Within r2SCAN+SOC, Zr2WTi2C5 (R3m, no. 160) (ordering with R3m symmetry, 12% of pairs unlike) (remark: doubtful: it includes the strain energy of another functional's geometry) is found to have an energy per atom referenced to the R-3m-ordered phase with 0% unlike pairs of 2.637 meV per atom.

Bi2Sb2Se3Te3 (R3m, no. 160) (ordering with R3m symmetry, 0% of pairs unlike) was studied in PET-OMat-S (machine-learned potential) (remark: doubtful: it includes the strain energy of another functional's geometry), where its energy per atom referenced to the R-3m-ordered phase with 0% unlike pairs equals 4.362 meV per atom.